Compound; Symmetry; Theory; Modulus of rigidity (G) [GPa]; Modulus of elasticity [GPa]
IrPO4; Cmcm; r²SCAN+rVV10; 76; 196
Pd-Au-Hg compound Pd4AuHg3; #123; DFT (r2SCAN); 38; 104